Calculated properties

HSE06 run on α-quartz SiO2 [P3221, trigonal], interstitial Na atom, charge 0, spin 1/2, about C1 symmetry, nucleus: O with 2 Si at 1.60 to 1.61 Å, 3.75 Å from the atom with the most spin (remark: this charge is never the stable one) finished: net p spin on the atom (in its PAW sphere) = 0.004 electrons
HSE06 run on HfO2 [Pca21], Si on Hf's site, charge +1, spin 1/2, about C1 symmetry, nucleus: O with 1 Si at 1.78 Å and 2 Hf at 2.48 to 2.72 Å, with the most spin (remark: the electron may be partly the host's own) finished: net p spin on the atom (in its PAW sphere) = 0.604 electrons